1. isolated neutral Zr–Ag atom pair, screened-to-unscreened ratio of the internuclear potential, for the lowest state found: scalar-relativistic r2SCAN (remark: not checked against measurements) screening function Φ(R = 0.7 Å) 0.0240, screening function Φ(R = 0.8 Å) 0.0163, screening function Φ(R = 0.9 Å) 0.0109, screening function Φ(R = 1 Å) 0.00745
2. a-Si3N4 slab terminated by NH2 (4.3 nm⁻²) and NH (4.3 nm⁻²), reaction NH2* + HexSH → C6H13S* + NH3 (HexSH = hexanethiol), lateral cell area 1.16 nm², under 10 Pa of gas: transition-state theory on HSE06-D3(BJ)//r2SCAN+rVV10 (remark: r2SCAN+rVV10 missed its lab check on sticking probabilities; a higher saddle may lie on the way; its edge-sharing tetrahedra may be unusually reactive; one patch of a glass that a learned potential made; the slab has a lower form) Arrhenius activation energy of the surface reaction starting from the adsorbed state at 250 °C 1.04 eV, common logarithm of the forward reaction rate coefficient (per second, from the adsorbed state) at 250 °C 1.5, log10 of the backward rate constant (s⁻¹) at 250 °C 10.7, log10 of the reaction probability at 250 °C -7.5
3. amorphous indium gallium zinc oxide with an atomic ratio of In:Ga:Zn = 1:1:2, O atom (neighbours Ga at 1.83 Å (which has 4 O), Ga at 1.84 Å (4 O), In at 2.32 Å (5 O); 2.65 Å from the defect) at interstitial H (charge -1; as H on metal; nearest metals Zn at 1.7 Å, In at 1.9 Å, Zn at 3.2 Å, Ga at 3.3 Å and Ga at 3.3 Å): r²SCAN (remark: not checked against measurements; a learned potential made the glass; usually not the lowest form at this charge; without the cell's charged background, about 0.2 eV higher per unit of positive charge; with the core hole its sign may differ) initial-state oxygen 1s core-electron binding energy minus its mean value in the film without defects 0.04 eV, initial-state oxygen 1s core-electron binding energy minus that of the same atom without the defect -0.42 eV
4. reaction Rh(EtCp)(chd)* + O* → Rh(cyclo[C(CHCH3)CHCHCHCH])(chd)* + OH* on Rh(211), chd: 1,3-cyclohexadiene: rev-vdW-DF2 TS C···H distance (bond cleavage) 1.47 Å, H-O separation at the saddle point for the nascent bond 1.12 Å, imaginary frequency of the transition state (magnitude, rigid slab) 857 1/cm, net Bader charge of the adsorbate at the transition state -0.37 e, change in forward activation energy on including zero-point energy -0.02 eV
5. gaseous W(OSiH2OSiH2OH)F5: ωB97X-D3(BJ) magnitude of the dipole moment 2.70 D
6. gas-phase reaction AlMe(OMe)2 → AlMe(OMe) + OMe: r2SCAN-D4//PBE0-D3(BJ) (remark: not checked against measurements) bond dissociation energy at 298 K (as an enthalpy) 448.1 kJ mol⁻¹
7. gas-phase formation of WClF5 and SiCl3F from WF6 and SiCl4 via ligand exchange: ωB97M-V//ωB97X-D3(BJ) Eckart-barrier tunneling enhancement factor at the highest saddle point at 100 °C 1, Eckart-barrier tunneling enhancement factor at the highest saddle point at 200 °C 1, Eckart-barrier tunneling enhancement factor at the highest saddle point at 300 °C 1, Eckart-barrier tunneling enhancement factor at the highest saddle point at 400 °C 1
8. polar orthorhombic (Pca21) ZrO2 with Ca on 3.12% of the cation sites and compensating vacancies on 1.56% of the O sites, stress-free, one quasi-random Zr31CaO63 cell, single domain, axis 1 the long one and 3 along the polarization as counted from fluorite: r2SCAN+rVV10 piezoelectric tensor component e33 at fixed internal coordinates 0.61 C/m2, e33 − e33^(0), with e33^(0) the clamped-ion term -2.10 C/m2, clamped-ion elastic stiffness constant c33 415 GPa